Computed values

At the r2SCAN level, the (100) surface of Sr2MgGa7 (space group P-4m2) (ending in SrMgGa3 over SrGa4) shows a work function of 3.69 eV.

At the r2SCAN+rVV10 level, La3MgO (100) (space group #221) (top layer LaMg, then La2O) shows a work function of 2.75 eV.